Computed values

trigonal B₆N₃As₂P(101̄0) surface (No. 157), d_slab = 8.9 Å by DFT-PBEsol → electron affinity 4.24 eV
R-manganese dioxide(001) surface, d_slab = 7.0 Å by PW91 (remark: not the ground state) → electron affinity 5.85 eV; vs expt.: MnO2 (β, P42/mnm): electron affinity 5.29 eV (pyrolytic, high vacuum after heat treatment)
rocksalt lead(II) selenide(001) surface (No. 225), d_slab = 18.3 Å by PW91 → electron affinity 3.73 eV; vs expt.: PbSe (Fm-3m): electron affinity 4.2 eV
zincblende boron phosphide(110) surface, d_slab = 6.4 Å by DFT-PBE → electron affinity 5.13 eV
monoclinic Sb₂STe₂(010) surface (No. 12), d_slab = 8.3 Å by hybrid DFT (HSE06) (remark: doubtful: the cells may differ in a second way, such as a distortion that only some of them made, so their differences needn't come from the stated change) → electron affinity 3.83 eV
rhombohedral ordered AlTe₀.₅Se₀.₅ (No. 160), 2D form, thickness 1 layer by DFT (LDA) (remark: doubtful) → electron affinity 3.91 eV
RbC₂N₃, thin film exposing the (100) face, thickness ≈ 9 Å by DFT-PBEsol → electron affinity 1.76 eV
RuTe2 (Pa-3), (001) surface, 6.5 Å film by DFT-PBE → electron affinity 4.41 eV
rhombohedral Pb₄CdSTe₄(112̄0) surface (No. 160), d_slab = 6.6 Å by DFT (r2SCAN) → electron affinity 4.18 eV
Ga3As2Sb (P3m1), (11-20) surface, 4.1 Å film by DFT-PBEsol → electron affinity 3.82 eV
SnGeN2 (Ima2), (010) surface, 11.5 Å film by DFT (r2SCAN) → electron affinity 3.71 eV
LiF (Fm-3m), (001) surface, 5.9 Å film by HSE06+D3(BJ) → electron affinity 0.87 eV; vs expt.: LiF (Fm-3m): electron affinity 1 eV (nanostructure, 15 nm nanocrystalline film on Si(001), not epitaxial, (e)
rhombohedral ordered InP₀.₂As₀.₈(112̄0) surface (No. 160), d_slab = 6.4 Å by DFT-PBE → electron affinity 4.40 eV
monoclinic ordered Zr₀.₅Ti₀.₅O₂(001) surface (No. 13), d_slab = 7.6 Å by DFT-PBEsol → electron affinity 3.74 eV
rhombohedral K₄ZnP₂(112̄0) surface (No. 166), d_slab = 8.4 Å by DFT-PBE → electron affinity 1.79 eV
monoclinic ordered Si₀.₅Ge₀.₅(010) surface (No. 15), 11.8 Å film with H-terminated surfaces by DFT-PBEsol → electron affinity 3.58 eV